DFT results

formula	symmetry	system	theory	result
VPt	P4/mmm	-	PBEsol+DMFT	largest long-lived d-shell local moment in the paramagnetic state 0.344 Bohr magnetons; largest unscreened (instantaneous) d-shell local moment 1.943 Bohr magnetons; quasiparticle mass renormalization 1.396
Y4RuZn3	P4/mmm	-	PBEsol+DMFT	largest long-lived d-shell local moment in the paramagnetic state 0.029 Bohr magnetons; largest unscreened (instantaneous) d-shell local moment 1.452 Bohr magnetons; quasiparticle mass renormalization 1.016
Au3 Te4 V1	P-43m	-	PBEsol+DMFT	largest long-lived d-shell local moment in the paramagnetic state 0.092 Bohr magnetons; largest unscreened (instantaneous) d-shell local moment 1.918 Bohr magnetons
Co3 Mo2 Pt1	P-6m2	-	PBEsol+DMFT	largest long-lived d-shell local moment in the paramagnetic state 0.647 Bohr magnetons; largest unscreened (instantaneous) d-shell local moment 1.767 Bohr magnetons; quasiparticle mass renormalization 1.806
Al1 Fe1 Mn1 W1	F-43m	-	PBEsol+DMFT	largest long-lived d-shell local moment in the paramagnetic state 0.096 Bohr magnetons; largest unscreened (instantaneous) d-shell local moment 1.778 Bohr magnetons; quasiparticle mass renormalization 1.224
gupeiite (Fe3Si)	-	[110] axis strained uniaxially by -3.6%	PBEsol+DMFT	largest long-lived d-shell local moment in the paramagnetic state 2.275 Bohr magnetons; largest unscreened (instantaneous) d-shell local moment 2.567 Bohr magnetons
ZrNi2Zn3	P6/mmm	-	PBEsol+DMFT	largest long-lived d-shell local moment in the paramagnetic state 0.066 Bohr magnetons; largest unscreened (instantaneous) d-shell local moment 0.966 Bohr magnetons; quasiparticle mass renormalization 1.147
Er1 Fe2 Si2	I4/mmm	ε_biax = -2% in the (001) plane	PBEsol+DMFT	largest long-lived d-shell local moment in the paramagnetic state 0.486 Bohr magnetons; largest unscreened (instantaneous) d-shell local moment 1.747 Bohr magnetons; quasiparticle mass renormalization 1.535
B1 Ga2 Ru2 Y1	P4/mmm	-	PBEsol+DMFT	largest long-lived d-shell local moment in the paramagnetic state 0.072 Bohr magnetons; largest unscreened (instantaneous) d-shell local moment 1.467 Bohr magnetons; quasiparticle mass renormalization 1.083
Co3 Ge4 La2 Mn1	C222	-	PBEsol+DMFT	largest long-lived d-shell local moment in the paramagnetic state 2.894 Bohr magnetons; largest unscreened (instantaneous) d-shell local moment 3.221 Bohr magnetons
Ir1 P1 Ti1	P-62m	-	PBEsol+DMFT	largest long-lived d-shell local moment in the paramagnetic state 0.161 Bohr magnetons; largest unscreened (instantaneous) d-shell local moment 1.611 Bohr magnetons; quasiparticle mass renormalization 1.111
CoNiAgIr	Pmm2	+0.5% uniaxial strain along [010]	PBEsol+DMFT	largest long-lived d-shell local moment in the paramagnetic state 1.223 Bohr magnetons; largest unscreened (instantaneous) d-shell local moment 1.778 Bohr magnetons; quasiparticle mass renormalization 2.654